First-principles data

DFT-r2SCAN run on a-InGaZnO4 obtained at a quenching rate of 270 K ps⁻¹, O atom (bonded to 1 In, 1 Ga and 1 Zn; to 1 In, 1 Ga and 2 Zn without the defect; 3.78 Å from the defect) at interstitial H (charge -1; as a hydroxyl; nearest metals Ga at 2.5 Å, Ga at 2.6 Å, Zn at 2.6 Å, Ga at 2.8 Å and Zn at 2.9 Å) (remark: not checked against measurements; a learned potential made the glass; it may ionize in a larger cell; metals trap two of the electrons, and in HSE06 such forms are almost never as stable as charge +1; without the cell's charged background, about 0.2 eV higher per unit of positive charge; with the core hole its sign may differ) finished: initial-state O 1s binding-energy shift (relative to its element's mean in the defect-free film) = -0.14 eV, initial-state O 1s binding-energy shift (relative to the same atom without the defect) = -0.23 eV